[GGA-PBE] EuCdSTe (R3m): lowest optical phonon at the zone centre (negative if imaginary) = 43.72 cm⁻¹
[PET-MAD-S 1.6 (machine-learned potential)] BiIn3Ag3Sb (Pm): lowest optical phonon at the zone centre (negative if imaginary) = 30.55 cm⁻¹
[GFN1-xTB (tight binding)] Ga2Al2PAs3 (Pm): lowest optical phonon at the zone centre (negative if imaginary) = 59.40 cm⁻¹
[GGA-PBE] ZnCd2S3 (Imm2): lowest optical phonon at the zone centre (negative if imaginary) = 55.39 cm⁻¹
[PET-OMAD-S (machine-learned potential)] Ge3Si (P3m1), +3.6% shear strain between [1-100] and [0001]: lowest optical phonon at the zone centre (negative if imaginary) = 62.86 cm⁻¹
[SevenNet-l3i5+D3(BJ) (machine-learned potential)] HgS (P6_3mc): lowest optical phonon at the zone centre (negative if imaginary) = 15.16 cm⁻¹
[r²SCAN+rVV10] CrF2 (P2_1/c), +2.4% (100) biaxial strain: lowest optical phonon at the zone centre (negative if imaginary) = 55.80 cm⁻¹
[rVV10] MoWSTe3 (P3m1): lowest optical phonon at the zone centre (negative if imaginary) = 22.20 cm⁻¹
[PBE+D3(BJ)] AuGaF4 (Cmmm): lowest optical phonon at the zone centre (negative if imaginary) = -45.81 cm⁻¹
[MACE-MPA-0 (machine-learned potential)] BiLi2SbO6 (R3): lowest optical phonon at the zone centre (negative if imaginary) = 103.2 cm⁻¹
[GGA-PBEsol] GaB2AsSb2 (Imm2): lowest optical phonon at the zone centre (negative if imaginary) = 86.11 cm⁻¹
[GGA-PBE] AlInNSb (P3m1), -1% strain applied along the [0001] axis: lowest optical phonon at the zone centre (negative if imaginary) = 60.21 cm⁻¹
[GGA-PBE] 2H-AlCuO2: lowest optical phonon at the zone centre (negative if imaginary) = 75.17 cm⁻¹
[r²SCAN] HfSiC2 (R3m): lowest optical phonon at the zone centre (negative if imaginary) = 140.8 cm⁻¹, mean electronic relative permittivity = 10.53, long-wavelength refractive index (mean over directions) = 3.245
[GGA-PBEsol] HfSiS (P4/nmm): lowest optical phonon at the zone centre (negative if imaginary) = 99.97 cm⁻¹
[rVV10] SnGeSe2 (Pmc2_1), -4.5% strain applied along the [100] axis: lowest optical phonon at the zone centre (negative if imaginary) = 29.19 cm⁻¹
[GGA-PBEsol] CuAu-I ordered GaInAs2: lowest optical phonon at the zone centre (negative if imaginary) = 57.78 cm⁻¹
[PBE+D3(BJ)] InGa3Se2S2 (P3m1): lowest optical phonon at the zone centre (negative if imaginary) = 20.01 cm⁻¹
[PET-OMat-S+D3(BJ) (machine-learned potential)] YRbOTe (Pmm2): lowest optical phonon at the zone centre (negative if imaginary) = 55.97 cm⁻¹
[PBE+D3] Hg3STe2 (P3m1), -0.75% strain applied along the [0001] axis: lowest optical phonon at the zone centre (negative if imaginary) = 12.16 cm⁻¹
[GGA-PBE] TaSiAs (P4/nmm): lowest optical phonon at the zone centre (negative if imaginary) = 90.81 cm⁻¹
[GGA-PBE] PbCuKN2 (P-4m2): lowest optical phonon at the zone centre (negative if imaginary) = -163.1 cm⁻¹
[PET-OMAD-S (machine-learned potential)] CuPt-ordered In2PAs (R3m), +1% strain applied along the [0001] axis: lowest optical phonon at the zone centre (negative if imaginary) = 48.14 cm⁻¹
[GGA-PBE] ScGaN2 (P3m1), at the lattice parameters of GaAlN2: lowest optical phonon at the zone centre (negative if imaginary) = 116.7 cm⁻¹, mean electronic relative permittivity = 6.292, long-wavelength refractive index (mean over directions) = 2.508, birefringence (extraordinary less ordinary index) = -0.025
[PET-MAD-S 1.6 (machine-learned potential)] B2 NiBe, -1.6% (001) biaxial strain: lowest optical phonon at the zone centre (negative if imaginary) = 502.0 cm⁻¹
[PET-MAD-S 1.6 (machine-learned potential)] TaWMoP3 (P3m1): lowest optical phonon at the zone centre (negative if imaginary) = 109.1 cm⁻¹
[GGA-PBE] Ge7Si (Amm2), strained +4.5% in shear between [001] and [100]: lowest optical phonon at the zone centre (negative if imaginary) = 58.41 cm⁻¹
[PET-OMat-S (machine-learned potential)] Al7Zr10 (P-31m): lowest optical phonon at the zone centre (negative if imaginary) = 24.36 cm⁻¹
[PET-OMAD-S (machine-learned potential)] SnC7 (P-43m): lowest optical phonon at the zone centre (negative if imaginary) = 311.3 cm⁻¹
[r²SCAN] ZrPbO3 (Pm-3m), under 5 GPa pressure: lowest optical phonon at the zone centre (negative if imaginary) = -136.9 cm⁻¹
[SevenNet-l3i5 (machine-learned potential)] SnOSe (P2_13): lowest optical phonon at the zone centre (negative if imaginary) = 70.18 cm⁻¹
[MACE-MPA-0 (machine-learned potential)] HfZr2TiS8 (I-42m): lowest optical phonon at the zone centre (negative if imaginary) = -36.17 cm⁻¹